Computed values

Pt (space group Fm-3m), interstitial carbon at a coherent (111) twin boundary; DFT (r2SCAN) (remark: not checked against measurements); defect–fault interaction energy at the energetically preferred fault site, negative if attractive -0.177 eV
interstitial H in a non-crystalline In-Ga-Zn mixed oxide (In:Ga:Zn = 3:2:1 by moles of metal), averaged across samples; HISS + transition-state theory with r2SCAN prefactors (remark: a learned potential made the glass; the activation energy is too high, to judge by measurements); log10 D (cm²/s) at 100 °C, q = +1 -18.9; log10 D (cm²/s) at 200 °C, q = +1 -15.2; log10 D (cm²/s) at 300 °C, q = +1 -12.7; log10 D (cm²/s) at 400 °C, q = +1 -11.0
face-centred cubic aluminum (111) with a thin melt-quenched TiN cap layer, layer areal density 43 atoms/nm², average of 2 samples, 111 Å² in-plane cell; PBEsol + Boltzmann transport (remark: the same calculation in r2SCAN missed its lab check; a learned potential made the layer; so thin a layer can crystallize, which makes the result depend on the cell); complement of the specularity parameter, 1 - p (0 for specular scattering) 0.953; (ρ_film − ρ0)·t/2 for a thick film with two identical surfaces 8.51 μΩ cm nm
a-InGaZnO4 (cooling rate 270 K/ps), O atom (bonded to 2 Ga and 1 Zn; to 2 Ga and 2 Zn without the defect; 3.54 Å from the defect) at an O vacancy (charge +2; the missing O was bonded to 1 In and 2 Zn; nearest metals Zn at 2.6 Å, Zn at 2.7 Å, In at 3.1 Å, Zn at 3.5 Å and Ga at 3.6 Å); LAK on r2SCAN geometries (remark: such values missed their lab check; a learned potential made the glass; includes a lasting rearrangement of the glass); oxygen-17 quadrupolar coupling C_Q 4.42 MHz
amorphous indium gallium zinc oxide with an atomic ratio of In:Ga:Zn = 3:1:2, In atom (neighbours O at 2.11, 2.14, 2.15, 2.27 and 2.53 Å; H at 1.87 Å; nearest metal Zn at 2.95 Å; 1.87 Å from the defect) at an O vacancy holding one H (charge 0; as H on metal; the missing O was bonded to 2 In, 1 Ga and 1 Zn; nearest metals Zn at 1.9 Å, Ga at 2.0 Å, In at 2.1 Å, In at 2.2 Å and Ga at 3.7 Å); HSE06 on r2SCAN geometries (remark: a learned potential made the glass; it may ionize in a larger cell; this form is never the stable one in HSE06); spin-up minus spin-down s-electron count in the atomic PAW sphere 0.012 electrons; l = 1 projected spin population in the atom's PAW augmentation sphere 0.010 electrons; l = 2 spin population in the atom's PAW augmentation sphere 0.003 electrons
the reaction Ni(cyclo[CCHCHCHCH])* → Ni* + cyclo[CCHCHCHCH]* on Ni-terminated δ-Ni2Si(100) (axes b < a < c); optB88-vdW//rev-vdW-DF2 (remark: the same calculation in rev-vdW-DF2 missed its lab check; the saddle has no imaginary mode on a rigid slab); forward activation barrier from the adsorbed reactant 0.64 eV
unsupported (010) nanosheet comprising 6 cationic layers of m-HfO2 (P21/c), adsorbate-free (2 × 1) surface unit cell; HSE06 on r2SCAN+rVV10 geometries (remark: not checked against measurements); surface energy per unit area (mean of both faces) 1.43 J/m²; ΔE vs. bulk monoclinic (P21/c) 390.9 meV per cation; vacuum-level difference ΔE_vac between the two sides (absolute value) 0.00 eV
cyclo[C(CH)CHCHCHCH] adsorbed on Ir(211); rev-vdW-DF2 (remark: this method missed its lab check); formation energy with CH4(g) and H2(g) as reference states 4.70 eV
gaseous SiO2, name: silicon dioxide; CCSD(T)//ωB97X-D3(BJ); IE_v 12.80 eV; adiabatic ionization energy 12.64 eV
H–Si(100)(2×1) with one Si–H bond per dimer atom, Cl atom (bonded to Si of the surface) of reacted PCl3 (split into Cl2P (on Si) and Cl (on Si)), adsorption density 0.85 nm⁻²; HSE06 ΔSCF on r2SCAN+rVV10 geometries (remark: its lab check passed, but had no case like this; other products may be lower); binding energy Eb of the chlorine 2p3/2 level with respect to the vacuum level of the surface without adsorbates (calibrated to one measured line) 203.91 eV
non-crystalline In-Zn oxide of metal composition In:Zn = 1:1, O atom (bonded to 3 In and 1 Zn; 3.40 Å from the defect) at an O vacancy holding two H (charge +2; as one H on metal and a hydroxyl; the missing O was bonded to 2 In and 1 Zn; nearest metals Zn at 1.9 Å, In at 2.0 Å, In at 2.3 Å, In at 3.2 Å and In at 3.4 Å); LAK on r2SCAN geometries (remark: such values missed their lab check; a learned potential made the glass); oxygen-17 quadrupolar coupling C_Q -1.19 MHz
the reaction cyclo[CH(SiCl)CHCHCHCH]* → cyclo[CH(Si)CHCHCHCH]* + Cl* on Si-terminated MnP-type RhSi(011) (axes b < a < c); harmonic transition-state theory on RPBE//rev-vdW-DF2; log10 of the forward rate coefficient in s⁻¹ at 200 °C 12.9; log10 of the forward rate coefficient in s⁻¹ at 300 °C 12.9; log10 of the forward rate coefficient in s⁻¹ at 400 °C 12.9; log10(k_rev/s⁻¹) at 300 °C, per site at unit coverages 11.3
Si4O5N2 on Si(001), Si dangling bond (backed by three Si, a model of the Pb1 centre) near the interface, 1.0 Å into the Si from interface 2, total charge -1, reaction: Si-H + H in a bond of the channel → bare Si + H2; hybrid DFT (HSE06) (remark: one path at one site in one model; the bonds that change differ from those named; this method missed its lab check); energy barrier from the initial state to the transition state 1.41 eV; backward barrier 0.52 eV; reaction energy, ΔE 0.90 eV
gas-phase abstraction Ru(CH2CHCHCH2)(PhEt) + OH → Ru(cyclo[C(CH2CH2)CHCHCHCHCH])(CH2CHCHCH2) + H2O, PhEt: ethylbenzene; PW6B95-D3(BJ)//ωB97X-D3(BJ) (remark: the same calculation in ωB97M-V missed its lab check on transition metals' reaction enthalpies); ΔH_rxn at 298 K -68.0 kJ mol⁻¹
SiF2(ads) on surface-fluorinated α-phase Al2O3(0001) with 15.3 bridging F per 100 Å², adsorbed without dissociation, 0.73/nm²; rev-vdW-DF2//r2SCAN+rVV10 (remark: not checked against measurements); binding energy to the surface (negative if bound) -0.18 eV
a free-standing (001) film of 6 cation layers cut from tetragonal (P42/nmc) Hf0.5Zr0.5O2, indexed on a 3.6 × 3.6 × 5.2 Å cell, Hf and Zr in alternate planes, with 1 × (O added as a peroxide) on each face per 26 Å² cell; r2SCAN+rVV10 (remark: not checked against measurements; the k-mesh can miss a band edge); two-surface average ionization energy (IE) 7.35 eV; electron affinity averaged over both surfaces 3.30 eV; theoretical band-gap energy (counting any surface states) 4.05 eV
amorphous indium gallium zinc oxide with an atomic ratio of In:Ga:Zn = 1:3:2, Ga atom (bonded to 5 O; 3.84 Å from the defect) at an O vacancy holding one H (charge -1; as H on metal; the missing O was bonded to 1 In, 1 Ga and 2 Zn; nearest metals Zn at 1.4 Å, Ga at 1.6 Å, Zn at 2.3 Å, In at 2.4 Å and Ga at 3.4 Å); DFT (r2SCAN) (remark: not checked against measurements; a learned potential made the glass; it may ionize in a larger cell; metals trap two of the electrons, and in HSE06 such forms are almost never as stable as charge +1; without the cell's charged background, about 0.2 eV higher per unit of positive charge; with the core hole its sign may differ); initial-state Ga 1s binding energy relative to the average for gallium in the defect-free film 0.16 eV; defect-induced initial-state shift in the Ga 1s binding energy of the same atom -0.01 eV
isolated neutral Sb–Re atom pair, lowest state found, V(r)/(Z_1Z_2e²/4πε_0r); scalar-relativistic r2SCAN (remark: not checked against measurements; lacks spin-orbit coupling, which matters here); ratio of the interatomic potential to the unscreened nuclear Coulomb repulsion at 1.1 Å 0.00384; ratio of the interatomic potential to the unscreened nuclear Coulomb repulsion at 1.2 Å 0.00273; ratio of the interatomic potential to the unscreened nuclear Coulomb repulsion at 1.3 Å 0.00194; ratio of the interatomic potential to the unscreened nuclear Coulomb repulsion at 1.4 Å 0.00139; ratio of the interatomic potential to the unscreened nuclear Coulomb repulsion at 1.5 Å 0.000971; ratio of the interatomic potential to the unscreened nuclear Coulomb repulsion at 1.6 Å 0.000664
amorphous SiBCN with 8% H (modelled as Si28B24N54C8H10), reaction B-C + H2 → B-H + H-C of one molecule with one B-C bond, at one 1.61 Å bond picked as typical, with the attacked B bonded to 2 N and 1 C, and the leaving C to 1 B and 3 Si at angles of 102°, 110° and 132° to the bond; PBE0-D3(BJ) on r2SCAN+rVV10 geometries (remark: not checked against measurements; the glass is a bond-switching model; this glass's gap and easiest reactions may be those of defects); relative energy ΔE of the reactant complex (free gas + empty glass = 0) -0.18 eV
initially bare Mo(110), after adsorbing 7.2 S per nm², reaction 1/2 S2(g) → S(surface), 0.84 nm² cell; rev-vdW-DF2//r2SCAN+rVV10 (remark: r2SCAN+rVV10 missed its lab check); average ΔE of reaction over the coverage range from zero to the present coverage -3.63 eV; ΔEr averaged over the coverage interval starting at 4.8 nm⁻² and ending at this coverage -3.33 eV
SrHfO3 in the ilmenite (FeTiO3-type) structure, SG R-3, σij = 0; HSE06 on r2SCAN+rVV10 geometries (remark: not checked against measurements; the ilmenite-type cell's phonons weren't tested); theoretical band-gap energy 6.26 eV
Ru(0001), with a quarter layer of O in hcp hollows (2×2), surface Ru atom (bonded to O and 9 Ru, and to N of the adsorbate; 1.0 Å below the adsorbate-free surface's top heavy atom) beside intact adsorbed NH2, coverage 0.99 per nm²; PBEsol ΔSCF on r2SCAN+rVV10 geometries; Ru 3d5/2 XPS peak position on a Fermi-referenced binding-energy scale calibrated with one measured line 280.18 eV; ΔBE(Ru 3d5/2) vs. the substrate peak 0.18 eV
α-cristobalite SiO2(101) with 4.9 single silanols per nm², etch step (*CH2)(*O)2SiF + HF(g) → (*CH2)(*O)SiF2 + *OH (HF breaking the Si-O back bond; CH2 in place of one of the site's O neighbours), 1.63 nm² cell; HSE06-D3(BJ)//r2SCAN+rVV10 with a CCSD(T) cluster correction (remark: r2SCAN+rVV10 missed its lab check on barriers); Ea (from the adsorbed state) 1.82 eV; transition-state energy minus the sum of the isolated reactant energies 1.15 eV; backward barrier 0.92 eV
TiN(111), with a full layer of O in the places of the next N, and H on one O in three, etch step *Ti + *OH + HCl(g) → *Ti-Cl + H2O(g) (HCl turning OH into H2O), 0.93 nm² cell; r2SCAN+rVV10 (remark: a structure isn't fully relaxed); ZPE correction to the activation energy from the adsorbed state 0.11 eV; ΔZPE‡ (separated reactants → TS) 0.14 eV